Calculated properties

Ir3InPbS2 (R-3m) | PBE | formation energy -0.2 eV atom⁻¹